First-principles data

With DFT (r2SCAN), we obtain for Dy₂O₇Sn₂ (Fd3̄m, #227) a valence-band separation E_v1 − E_v2 of 0.00 eV.

With DFT (r2SCAN), we obtain for AsSc₂Te (R3m, #160) an avg. Bader charge (Sc) of 1.60 e, an avg. Bader charge (As) of -1.88 e and an avg. Bader charge (Te) of -1.31 e.

Calculations on BaO₃Ti (C2/c, #15) with DFT (r2SCAN) yield a d_NN(Ti–O) of 1.80 Å and a d_NN(Ba–O) of 2.58 Å.

Calculations on Ag₅AlMg₂ (Pbam, #55) with DFT (r2SCAN) yield a d_NN(Ag–Al) of 2.72 Å and a d_NN(Mg–Ag) of 2.83 Å.

With DFT (r2SCAN), we obtain for Sc2CuIn8 (P4/mmm) a shear modulus μ of 19.9 GPa, an E of 54.3 GPa, a Poisson's coefficient ν of 0.36, a volumetric mass density of 7.27 g/cc, a B of 66.2 GPa and an elastic anisotropy (universal index) of 0.36.

Calculations on Ag₃Mg₄Rh₂ (P3̄m1, #164) with DFT (r2SCAN) yield a d_NN(Mg–Rh) of 2.72 Å and a d_NN(Mg–Ag) of 2.73 Å.

With DFT (r2SCAN), we obtain for Hf₂IrRh₅ (Pbam, #55) a volume of 15.1 Å³/atom.

With DFT (r2SCAN), we obtain for CuKPaS₃ (Cmcm, #63) an absolute value of the nuclear quadrupole coupling constant of copper of 4.19 MHz and a highest Cu NQR frequency of 2.15 MHz.

With DFT (r2SCAN), we obtain for As₂CaSr₂ (Ibam, #72) a r²SCAN energy gap without spin-orbit interaction of 1.53 eV.

With DFT (r2SCAN), we obtain for Nd2Re3B6 (C2/c) a first-neighbor distance r(B–B) of 1.80 Å, a d_NN(Re–B) of 2.12 Å and a d_NN(Nd–B) of 2.74 Å.

With DFT (r2SCAN), we obtain for CaYAuS3 (Cmcm) a volumetric mass density of 5.36 g/cc.

Calculations on AlAu₂Nb (P4/mmm, #123) with DFT (r2SCAN) yield a formation energy per atom of -0.26 eV atom⁻¹.